Calculated properties

TaN(10-10) (P-6m2) on a monoclinic HfO2(11-1) substrate
functional: r2SCAN+rVV10 with HSE06 band edges
remark: this method failed a lab check: a barrier's change between two metals on one substrate
n-type barrier height: 2.99 eV
p-type barrier height: 2.67 eV